| formula | symmetry | theory | density of electronic states g(E) within roughly 0.2 eV on either side of the Fermi level [states/eV per atom] | Voigt–Reuss–Hill shear modulus [GPa] | isotropic Young's modulus in the Voigt–Reuss–Hill (VRH) scheme [GPa] | C11 [GPa] | C12 [GPa] | C13 [GPa] |
|---|---|---|---|---|---|---|---|---|
| Mg3Rh2PtIn3 | P-62m | PBEsol | 0.460 | 43.64 | 115.2 | 180.9 | 87.92 | 79.35 |